Computed values

Ge₂Sb₂Se₅ (No. 8), (010) surface, 5.6 Å film
functional: PBE
valence band maximum below the vacuum level: 4.4 eV

ordered Mg₀.₅Zn₀.₅Se (No. 156), (112̄0) surface, 8.2 Å film
functional: PBE
valence band maximum below the vacuum level: 6.0 eV

BaS₂Sn (No. 14), (010) surface, 18.0 Å film
functional: HSE06@PBE
valence band maximum below the vacuum level: 4.1 eV

6H-zinc sulfide, (101̄0) surface, 4.4 Å film
functional: PBE
valence band maximum below the vacuum level: 5.0 eV
experiment: ZnS (phase not stated): ionisation energy 7.5 eV

AlBN2 (P3m1), (11-20) surface, 5.7 Å film
functional: PBE
valence band maximum below the vacuum level: 5.1 eV

CGeSi₆ (No. 156), (112̄0) surface, 7.4 Å film
functional: PBEsol
valence band maximum below the vacuum level: 4.9 eV

I-copper tungsten sulfide, ultrathin sheet, 1 layer
functional: LDA
valence band maximum below the vacuum level: 5.8 eV

cesium chloride (CsCl), (001) slab, about 11 Å thick
functional: HSE06
valence band maximum below the vacuum level: 6.7 eV